DFT results

SrLa3Mn4Sn4 (space group P4/nmm, tetragonal), transition: Néel / r²SCAN linear response / Néel temperature in the mean-field approximation (linear response) 631 K / Curie-Weiss temperature from linear response -1072 K / magnon bandwidth from linear-response theory 77 meV